First-principles data

Hf$_{5}$Cd in P4/mmm, no. 123, +1% [100] uniaxial strain; AM05; calculated E$_{g}$ 0.0 eV
NbIrCuAl in F$\bar{4}$3m, no. 216; r²SCAN; volume 15 A^3/atom
TaIrAl in Imma; r2SCAN+rVV10; E$_{f}$ -0.6 eV atom⁻¹
ordered GeS$_{1.5}$Se$_{0.5}$ in Pm, no. 6, +2% equibiaxial strain in (100), other strain components zero; B1WC; calculated E$_{g}$ 1.1 eV